hexagonal La<sub>2</sub>O<sub>3</sub>, nickel substitutional on lanthanum (NiLa), spin magnetic moments of 5 and 4 μB in charge states +2 and +1, respectively by r2SCAN (remark: the same atoms are lower as another defect; the spin is unsure; such values missed their lab check) -> accepting-mode phonon energy ħΩ for charge state +2, along the +2/+1 configuration coordinate 18 meV, Franck–Condon energy E<sub>FC</sub> in final charge state +1, from the ground-state geometry of initial charge state +2 0.53 eV, Huang–Rhys factor S for relaxation in charge state +1 from the geometry of charge state +2 15, accepting-mode phonon energy ħΩ for charge state +1, along the +2/+1 configuration coordinate 22 meV, photoluminescence linewidth at 0 K for recombination of a conduction-band electron with the defect in charge state +2 0.37 eV